{"formula": "SiH(CH₃)₃ on the hfac-covered Ru(0001) surface (1.3 hfac nm⁻²)", "case": "1.59 nm² cell, hfac: hexafluoroacetylacetonate", "xc": "rev-vdW-DF2", "remark": "an adsorbed state may be short-lived; it may split as it lands", "closest H(ads)–Ru(surf) contact [angstrom]": 1.78, "largest C-Si bond length inside the adsorbate [angstrom]": 1.87, "Si–H bond length in the adsorbate [angstrom]": 1.59}
{"formula": "the reaction SiH2Cl2* → SiH2Cl* + Cl* on Si-terminated Mo3Si(110) precovered with 14.8 F per nm²", "case": "1.35 nm² cell", "xc": "harmonic transition-state theory on rev-vdW-DF2", "remark": "this method missed its lab check on clean surfaces' barriers; the layer has a lower arrangement that the search missed; the surface itself rearranges; counts from the reactant's rearranged layer; the top may be too high, as its layer is in a higher form than the reactant's; may include a further rebuilding of the surface", "log10 γ (reaction probability per gas-phase collision with the surface, no blocking by the layer, 300 °C)": -22.1}
{"formula": "the reaction 5 TiF4(g) + 16 Si2Cl6(g) → Ti5Si3(s) + 19 SiCl4(g) + 10 SiCl2F2(g)", "xc": "r²SCAN+rVV10//rev-vdW-DF2", "remark": "this method missed its lab check, putting depositions too far uphill", "reaction energy from total electronic energies [eV]": -6.09, "ΔG at 200 °C with each gas at 1 bar [eV]": -10.37, "ΔG at 300 °C with each gas at 1 bar [eV]": -11.15, "ΔG at 400 °C with each gas at 1 bar [eV]": -11.92}
{"formula": "bare monoclinic HfO2(-111)", "case": "F atom (in F5W; bonded to W, and to Hf of the surface; F-W 2.13 Å, F-surface Hf 2.17 Å) of the adsorbed product of the step WF6 → WF5* + F*, coverage 0.76 per nm²", "xc": "HSE06 ΔSCF on r²SCAN+rVV10 geometries", "remark": "not checked against measurements; the product may have lower forms", "F 1s core-electron binding energy shift (ΔCEBE) relative to F bound to W in an isolated WF₆ molecule [eV]": -3.09}
{"formula": "amorphous In-Ga-Zn oxide (In:Ga:Zn = 1:3:2)", "case": "Ga atom (bonded to 4 O; 2.98 Å from the defect) at interstitial H (charge +1; as a hydroxyl; nearest metals Zn at 2.3 Å, Ga at 2.3 Å, Zn at 2.8 Å, Ga at 2.9 Å and Ga at 3.0 Å)", "xc": "r2SCAN", "remark": "such values missed their lab check; a learned potential made the glass; includes a lasting rearrangement of the glass", "⁷¹Ga NMR quadrupolar coupling parameter C_Q [MHz]": 13.8, "asymmetry parameter η of the electric field gradient tensor": 0.60}
{"formula": "amorphous indium gallium zinc oxide with an atomic ratio of In:Ga:Zn = 1:1:4", "case": "O atom (bonded to 1 In and 3 Zn; to 1 In and 2 Zn without the defect; 2.78 Å from the defect) at interstitial H (charge -1; as a hydroxyl; nearest metals Ga at 2.5 Å, Zn at 2.6 Å, Zn at 2.6 Å, Zn at 2.9 Å and Ga at 2.9 Å)", "xc": "r2SCAN", "remark": "not checked against measurements; a learned potential made the glass; it may ionize in a larger cell; metals trap two of the electrons, and in HSE06 such forms are almost never as stable as charge +1; without the cell's charged background, about 0.2 eV higher per unit of positive charge; with the core hole its sign may differ", "O 1s binding energy shift in the initial-state approximation, relative to the O mean in the pristine film [eV]": -0.19, "defect-induced initial-state shift in the O 1s binding energy of the same atom [eV]": -0.14}
{"formula": "gallium zinc oxide (amorphous, 2 Ga per 1 Zn)", "case": "Ga atom (bonded to 4 O; 3.30 Å from the defect) at an O vacancy (charge +2; the missing O was bonded to 3 Ga; nearest metals Ga at 2.7 Å, Ga at 2.7 Å, Ga at 3.3 Å, Zn at 3.3 Å and Ga at 3.3 Å)", "xc": "HSE06 on r²SCAN geometries", "remark": "such values missed their lab check; a learned potential made the glass", "⁷¹Ga NMR quadrupolar coupling parameter C_Q [MHz]": -20.8}
{"formula": "aniline adsorbed on fluorinated monoclinic ZrO2(001), with 7.5 bridging F per nm²", "case": "adsorbed as the whole molecule, 0.93 per square nanometre", "xc": "r²SCAN+rVV10", "distortion energy of the surface on adsorption [eV]": 0.21, "deformation energy of the adsorbate [eV]": 0.06, "E_int between the deformed adsorbate and surface [eV]": -1.80, "ΔEc,nl on adsorption (nonlocal dispersion term) [eV]": -0.42}
{"formula": "amorphous indium gallium zinc oxide with an atomic ratio of In:Ga:Zn = 2:3:1", "case": "O atom (bonded to 3 Ga; 2.87 Å from the defect) at interstitial H (charge -1; as H on metal; nearest metals Ga at 1.5 Å, Ga at 2.4 Å, Ga at 2.8 Å, Ga at 3.1 Å and Ga at 3.3 Å)", "xc": "r2SCAN", "remark": "such values missed their lab check; a learned potential made the glass; usually not the lowest form at this charge; includes a lasting rearrangement of the glass", "¹⁷O quadrupole coupling C_Q (eQV_zz/h) [MHz]": 5.71, "asymmetry parameter η of the electric field gradient tensor": 0.23}
{"formula": "elementary step SiH₂I₂* + * → SiHI₂* + H* on NbSi₂(10-12) with Si termination", "xc": "optB88-vdW//rev-vdW-DF2", "remark": "the same calculation in rev-vdW-DF2 missed its lab check; an adsorbate has partly split; the barrier may be far too high, as the top wasn't joined to the reactant; it probably has a faster way to split; no saddle, as the path falls straight to the products; further bonds break past the saddle", "maximum energy along the proposed reaction path, relative to the adsorbed reactant [eV]": 0.52}
{"formula": "cubic Ga₃AlP₄", "sg": "P-43m, No. 215", "case": "Sr-for-Al substitution (SrAl), ordered alloy, chemical potentials referenced to the elemental phases", "xc": "r²SCAN with HSE06 band edges", "remark": "not converged with the cell's size; not checked against measurements", "formation energy (EF = Eg/2) [eV]": 2.12, "most stable charge state with the Fermi level at midgap [e]": -1}
{"formula": "hafnon (hafnium orthosilicate)", "case": "complex formed by a P-for-Si substitution and a Ti-for-Hf substitution (PSi–TiHf), charge state +1, C_2v symmetry", "xc": "r2SCAN", "mean separation of the defect's phosphorus atom from 4 neighbouring oxygen atoms [angstrom]": 1.540, "total magnetic moment (spin contribution) [μB]": 0}
{"formula": "bare Ir(111)", "case": "intact adsorbed HNEt2, coverage 0.98 per nm²", "xc": "r²SCAN on r²SCAN+rVV10 geometries", "work function Φ of the adsorbate/substrate system [eV]": 4.14}
{"formula": "2×2 Ga adatom structure of clean GaN(000-1)", "case": "reaction AsH3(g) → AsH2* + H* (dissociative adsorption; AsH2 goes to the Ga adatom and H to the N rest atom) at an adatom and the nearest rest atom (bare Ga and bare N), in-plane supercell area 1.05 nm²", "xc": "r²SCAN+rVV10", "remark": "not checked against measurements", "energy of adsorption before reaction, with negative values for bound states [eV]": -0.78, "E(product) − E(separated reactants) [eV]": -3.42}
{"formula": "indium gallium oxide (amorphous, 1 In per 2 Ga)", "case": "O atom (bonded to 1 In and 2 Ga; 2.91 Å from the defect) at an O vacancy holding one H (charge +1; as H on metal; the missing O was bonded to 1 In and 2 Ga; nearest metals Ga at 1.8 Å, Ga at 1.9 Å, In at 2.1 Å, Ga at 3.0 Å and Ga at 3.3 Å)", "xc": "HSE06 on r²SCAN geometries", "remark": "such values missed their lab check; a learned potential made the glass", "¹⁷O quadrupole coupling C_Q (eQV_zz/h) [MHz]": 6.38}
{"formula": "TiN(111), with a full layer of NH in the places of the next N", "case": "reaction N-TiBr3* + NH3 → N-TiBr2(NH2)* + HBr (co-reactant's ligand exchange; following N-H* + TiBr4 → N-TiBr3* + HBr; the grafted Ti is bonded to one N and two NH of the surface), 0.93 nm² cell", "xc": "r²SCAN+rVV10", "zero-point energy correction to the activation energy from the adsorbed state [eV]": -0.16, "zero-point energy correction to the transition-state energy relative to the separated reactants [eV]": -0.08, "zero-point vibrational energy (ZPVE) correction to the adsorption energy of the reactant before it reacts [eV]": 0.08, "ZPE correction to the reaction energy, separated reactants → separated products [eV]": -0.08}
{"formula": "wurtzite aluminum nitride", "sg": "P6₃mc, No. 186", "case": "complex formed by a Si-for-Al substitution and the N vacancy (SiAl–VN), spin magnetic moments of 1 and 0 μB in charge states -1 and -2, respectively, metastable in charge state -1", "xc": "HSE06", "remark": "one charge is never the lowest (negative U); such values missed their lab check", "relaxation energy in charge state -1, from the equilibrium geometry of charge state -2 [eV]": 1.07, "Huang–Rhys factor in charge state -1, starting from the geometry of charge state -2": 22, "1D effective phonon energy ħΩ, charge -1, -1/-2 CCD [meV]": 44, "relaxation energy in charge state -2, from the equilibrium geometry of charge state -1 [eV]": 0.92, "Huang–Rhys factor in charge state -2, starting from the geometry of charge state -1": 22, "1D effective phonon energy ħΩ, charge -2, -1/-2 CCD [meV]": 36}
{"formula": "gas-phase dissociative ionization e⁻ + WCl4(OiPr)2 → WCl3(OiPr)2⁺ + Cl + 2 e⁻", "xc": "B2GP-PLYP-D3(BJ)//ωB97X-D3(BJ)", "remark": "not checked against measurements", "Eth (thermochemical, 0 K) [eV]": 9.71}
{"formula": "trigonal Ni₂Al₃", "sg": "P-3m1, No. 164", "case": "Ge diffusion by exchange with a vacancy, on the Al sublattice, in a pair with one Al vacancy", "xc": "optB86b-vdW on r²SCAN geometries", "remark": "not checked against measurements", "binding energy of the solute–vacancy pair (positive values mean binding) [eV]": 0.21}
{"formula": "polar orthorhombic (Pca21) Hf0.5Zr0.5O2 with Sc on 9.38% of the cation sites and V on 9.38% of the cation sites", "case": "stress-free, one quasi-random Hf13Zr13Sc3V3O64 cell, single domain, axis 1 the long one and 3 along the polarization as counted from fluorite", "xc": "r2SCAN", "remark": "not checked against measurements", "C11 [GPa]": 281, "C22 [GPa]": 345, "C33 [GPa]": 354, "C23 [GPa]": 118, "C13 [GPa]": 72, "C12 [GPa]": 101}
{"formula": "bare rutile TiO2(110)", "case": "C atom (in C6H14N; bonded to 3 H and C; one of 4 alike) of the adsorbed product of the step SiH3(NiPr2) → SiH3* + NiPr2*, coverage 0.87 per nm²", "xc": "r²SCAN ΔSCF on r²SCAN+rVV10 geometries", "remark": "not checked against measurements; the product may have lower forms", "chemical shift ΔEb of the carbon 1s binding energy relative to carbon bonded to 3 hydrogen atoms and to carbon in SiH₃(NiPr₂) vapour [eV]": -0.36, "initial-state contribution to the C 1s core-level shift relative to C bonded to 3 H and C in gas-phase SiH₃(NiPr₂) [eV]": 0.99, "ΔBE_final-state(C 1s) vs. C bonded to 3 H and C in SiH₃(NiPr₂)(g) [eV]": -1.35}
{"formula": "clean Ni(111)", "case": "N atom (in C2H6N; bonded to 2 C, and to 2 Ni of the surface) of the adsorbed product of the step Ti(NMe2)4 → Ti(NMe2)3* + NMe2*, coverage 1.20 × 10¹⁴ cm⁻²", "xc": "RPBE ΔSCF on r²SCAN+rVV10 geometries", "remark": "not checked against measurements; the product may have lower forms", "N 1s BE shift vs. N bonded to 2 C and Ti in Ti(NMe2)4(g) (adsorbate-free surface WF added) [eV]": 0.30}
{"formula": "H₂ on Al-terminated Al₃Ta(110) with 15.8 Ta atoms per nm² preadsorbed", "case": "slab cell with a surface area of 1.4 nm²", "xc": "optB88-vdW//rev-vdW-DF2", "remark": "the same calculation in rev-vdW-DF2 missed its lab check on clean surfaces; an adsorbed state may be short-lived; it may split as it lands", "adsorption energy, with more negative values meaning stronger binding [eV]": -0.38}
{"formula": "indium zinc oxide (amorphous, 1 In per 2 Zn)", "case": "Zn atom (neighbours O at 1.90, 1.91 and 1.96 Å; H at 1.71 Å; nearest metal Zn at 2.88 Å; 1.71 Å from the defect) at an O vacancy holding one H (charge -1; as H on metal; the missing O was bonded to 3 In and 2 Zn; nearest metals In at 1.8 Å, Zn at 2.1 Å, In at 2.3 Å, In at 2.8 Å and Zn at 2.9 Å)", "xc": "r²SCAN ΔSCF", "remark": "not checked against measurements; a learned potential made the glass; it may ionize in a larger cell; metals trap two of the electrons, and in HSE06 such forms are almost never as stable as charge +1; without the cell's charged background, about 0.2 eV higher per unit of positive charge", "ΔEB(Zn 2p) with respect to the pristine-film Zn average [eV]": 0.28}
{"formula": "rutile stannic oxide", "sg": "P4₂/mnm, No. 136", "case": "Ir-for-Sn substitution (IrSn), spin state with total moment 2 μB for defect charge +1 and 1 μB for defect charge 0", "xc": "DD-r²SCAN", "remark": "such values missed their lab check", "relaxation energy in charge state +1, from the equilibrium geometry of charge state 0 [eV]": 0.71, "Huang–Rhys factor in charge state +1, starting from the geometry of charge state 0": 12, "1D effective phonon energy ħΩ, charge +1, +1/0 CCD [meV]": 53, "relaxation energy in charge state 0, from the equilibrium geometry of charge state +1 [eV]": 0.72, "Huang–Rhys factor in charge state 0, starting from the geometry of charge state +1": 12, "1D effective phonon energy ħΩ, charge 0, +1/0 CCD [meV]": 53}
{"formula": "GaF₃ (amorphous)", "case": "reaction Ga(C2H5)2* + F* + Zn(C2H5)2(g) → Ga(C2H5)3* + ZnF(C2H5)(g) at a top Ga atom (originally bonded to 5 F), 1.39 nm² slab cell", "xc": "RPBE//r²SCAN+rVV10", "remark": "not checked against measurements; a state may be metastable; one site of one small amorphous model", "ΔE_uptake of the ligand [eV]": 0.11}
{"formula": "the first transition state in the aqueous cleavage of the Ti-N bond of TiF3-NH2 (a cluster model of the oxidised surface of a nitride of Ti) by H3PO4", "case": "3 further explicit waters, etchant at 1 mol/L, a path on which the metal first binds the new group; at this point: Ti-O forms", "xc": "ωB97M-V/SMD//B3LYP-D4", "Ti-N Wiberg bond order (bond to the leaving group)": 0.43, "IAO charge on the central Ti atom [e]": 1.64, "net atomic charge of the leaving N from IAO population analysis [e]": -0.78}
{"formula": "α-aluminum oxide", "case": "complex formed by a C-for-Al substitution and the O vacancy (CAl–VO), spin state with total moment 1 μB for defect charge +2 and 0 μB for defect charge +1", "xc": "DD-r²SCAN", "remark": "one charge is never the lowest (negative U); a lower electronic state was found; one vibration describes it poorly; such values missed their lab check", "Huang–Rhys factor in charge state +2, starting from the geometry of charge state +1": 25, "1D effective phonon energy ħΩ, charge +2, +2/+1 CCD [meV]": 106, "Huang–Rhys factor in charge state +1, starting from the geometry of charge state +2": 57, "1D effective phonon energy ħΩ, charge +1, +2/+1 CCD [meV]": 59, "luminescence band width at 0 K for capture of an electron by the defect with charge +2 [eV]": 0.59, "emission FWHM at 0 K for hole capture in charge state +1 [eV]": 0.67}
{"formula": "amorphous Ga-Zn oxide (Ga:Zn = 5:1)", "case": "Zn atom (bonded to 4 O; 3.64 Å from the defect) at an O vacancy (charge 0; the missing O was bonded to 2 Ga and 1 Zn; nearest metals Ga at 1.2 Å, Ga at 1.6 Å, Zn at 2.5 Å, Ga at 3.1 Å and Ga at 3.3 Å)", "xc": "r2SCAN", "remark": "such values missed their lab check; a learned potential made the glass", "C_Q (e²qQ/h) of ⁶⁷Zn [MHz]": -16.2, "asymmetry parameter η of the electric field gradient tensor": 0.59}
{"formula": "clean (100) surface of MgO", "case": "one impact of a neutral 50 eV Ar atom, perpendicular impact 0.1 Å from the topmost atom (O), trajectory 0.09 Å from O at the top and 0.10 Å from Mg at −2.1 Å relative to the top, substrate T = 0 K", "xc": "PBEsol molecular dynamics", "remark": "not checked against measurements; one trajectory, not a mean", "Ar projectile depth at deepest penetration (from the topmost host atom, positive downward) [angstrom]": 0.63, "peak slab-atom recoil energy [eV]": 20.05}
{"formula": "non-crystalline Si₂N₂O with functional groups at areal densities of 1.7 nm⁻² (NH₂), 3.4 nm⁻² (OH) and 3.4 nm⁻² (NH)", "case": "etch step (*N)(*O)2Si(NH2) + H2O(g) → (*N)(*O)2Si(OH) + NH3(g) (H2O replacing NH2), at the Si atom initially bonded to two O (1.63, 1.64 Å) and two N (1.71, 1.72 Å), 1.71 Å bond cleaved, 1.18 nm² surface cell", "xc": "RPBE//r²SCAN+rVV10", "remark": "not checked against measurements; its edge-sharing tetrahedra may be unusually reactive; one patch of a glass that a learned potential made; one site of one small amorphous model; the surface is metastable, as it has a lower form", "reaction energy from separated reactants to separated products [eV]": -0.34, "ΔE (separated reactants → adsorbed products) [eV]": -0.50, "desorption energy of the gas-phase product [eV]": 0.16}
{"formula": "initially bare Si(100), with buckled dimers (p(2×2)), then modified (added Br: 5.1 per nm²)", "case": "recoil ejection of SiBr from the surface, kick along the outward normal to the group SiBr as a whole, which has 3 Si-Si bonds to the surface and whose Si lies 2.10 Å below the highest atom, 1.18 nm² cell at 0 K, one trajectory after a recoil of 17.2 eV", "xc": "r²SCAN molecular dynamics", "E_kin,⊥(SiBr) at t = 77.57 fs [eV]": 8.71, "E_kin,⊥(SiBr) at t = 90.94 fs [eV]": 8.46, "E_kin,⊥(SiBr) at t = 102.69 fs [eV]": 8.36}